crystal, space group, system, method, remark, result
product complex of the gas-phase protolysis Sc(Me-amd)Cp2 + HCl → ScCp2Cl + HMe-amd, -, "singlet; HMe-amd: N,N'-dimethylacetamidine, Me-amd: N,N'-dimethylacetamidinate", ωB97M-V//ωB97X-D3(BJ), not checked against measurements, enthalpy at 298 K relative to the separated reactants -135.9 kJ/mol
3C-SiC, F-43m, "cobalt-on-carbon substitution, charge state +2, 1 unpaired electron, off-center Co, resembling a vacancy-interstitial pair, phonon-carrier scattering neglected, defect concentration 1×10²⁰ cm⁻³", r²SCAN + T-matrix and Boltzmann transport, "this method missed its lab check on dopants that give free carriers; the defect's scattering is probably a little low; leaves out scattering by the defect's spin or reorientation; may not be converged in the phonon mesh; rough, as a distortion around the defect is nearly unstable", lattice thermal conductivity at 200 K 167 W/(m K); lattice thermal conductivity at 400 K 117 W/(m K); lattice thermal conductivity at 600 K 91.7 W/(m K)
first transition state in the aqueous cleavage of the Si-O bond of SiF3-OAl(OH)2(H2O) (a cluster model of a silicate of Al) by HF, -, "3 further explicit waters, etchant at 1 mol/L, associative path; at this point: Si-F forms", B3LYP-D4/C-PCM, -, Si-O distance (bond to the leaving group) 1.569 Å; magnitude of the imaginary frequency 174 cm-1; Si-F distance (forming bond) 2.266 Å; angle between the forming bond and the bond to the leaving group 86 degrees
tetragonal Ti₂CN, I4₁/amd, "single additional Ga atom, ordered alloy, substitutional on the N sublattice via kick-out of the host N", DFT (r2SCAN), -, Bader charge of Ga -0.41 e; magnetic moment of Ga 0 μB; relaxation volume 21.0 Å³; shortest Ga-C distance 1.87 Å; shortest Ga-Ti distance 2.33 Å
Al-doped wurtzite Zn₀.₆₇Mg₀.₃₃O with Al on 4.17% of cation sites and charge-compensating vacancies on 2.08% of cation sites, -, "zero stress, single Zn₂₉Mg₁₆Al₂O₄₈ SQS, homogeneous polarization switching via the nonpolar h-BN-like phase", HSE06 on r²SCAN+rVV10 geometries, -, computed band gap (at the transition state) 3.33 eV
Al(hfac)(CH3)2 adsorbed on Al/Cu-terminated η2-CuAl(001) (axes b < c < a), -, hfac: hexafluoroacetylacetonate, detailed balance with unit sticking on optB88-vdW//rev-vdW-DF2, the same calculation in rev-vdW-DF2 missed its lab check on binding energies, log10 of the desorption rate constant in s⁻¹ (200 °C) -12.1; log10 of the desorption rate constant in s⁻¹ (300 °C) -6.4; log10 of the desorption rate constant in s⁻¹ (400 °C) -2.5
"HfO₂(001) (monoclinic, hydroxylated, bridging OH at 7.6 nm⁻²)", -, "C atom (in C3H8HfN; bonded to 3 H and N) of the adsorbed product of the step O-H* + (O)2Hf(NEtMe)2* → (O)3Hf(NEtMe)* + HNEtMe (earlier: Hf(NEtMe)4 binds at O-H and loses NEtMe as HNEtMe, then the grafted group loses NEtMe as HNEtMe to another O-H), coverage = 0.95/nm2", HSE06 ΔSCF on r²SCAN+rVV10 geometries, "its lab check passed, but had no case like this; the product may have lower forms", "core-level C 1s binding energy (from the vacuum level of the adsorbate-free surface, calibrated to one measured line) 290.96 eV"
"nonpolar layered hexagonal ZnO in which the layers are held flat, lithium substitutes for 4.17% of the cations and 2.08% of the oxygen sites are left empty to compensate", -, "zero pressure, one Zn₄₆Li₂O₄₇ SQS", DFT (PBEsol), not checked against measurements, energy relative to the wurtzite phase 101.8 meV per formula unit